Simulation summary

* InGa2TeSe2, atomically thin sheet, +3% uniaxial strain in its plane, at right angles to a shortest lattice vector: DFT (PBEsol) hole effective mass m_h* harmonically averaged over directions 0.221 m_0, strain energy per atom 4.889 meV per atom, in-plane uniaxial stress (+ tensile, − compressive) 1.618 N/m
* LiSr2AuO4 (P4/mmm), -1% biaxial strain in the (001) plane: DFT (PBEsol) hole effective mass m_h* harmonically averaged over directions 1.255 m_0, strain energy per atom 2.588 meV per atom, mean biaxial stress (tension positive) -2.992 GPa
* Mo2W2S7Te (P3m1): GFN1-xTB (tight binding) (remark: doubtful: it relaxed to a cell whose proportions differ from the given one's by over 8%) hole effective mass m_h* harmonically averaged over directions 0.884 m_0, G_Hill 36.10 GPa, Hill Young's modulus E_H 91.00 GPa, elastic tensor component C11 189.5 GPa, elastic tensor component C12 29.03 GPa
* Pb2SeBr2 (R-3m), -2.4% uniaxial strain along [1-100]: DFT-LDA hole effective mass m_h* harmonically averaged over directions 0.490 m_0
* Pb3SnTe3S (Cm): DFT (PBEsol) (remark: doubtful) hole effective mass m_h* harmonically averaged over directions 0.116 m_0
* CaSi2O5 (C2/c), on the lattice of CaGe2O5: AK13 (remark: doubtful) hole effective mass m_h* harmonically averaged over directions 3.280 m_0
* C3H6N8 (P-1), at 1 GPa: r2SCAN+D3(BJ) (remark: doubtful) hole effective mass m_h* harmonically averaged over directions 2.905 m_0
* Pb2ZrHfO6 (P4mm): DFT (PBEsol) hole effective mass m_h* harmonically averaged over directions 0.568 m_0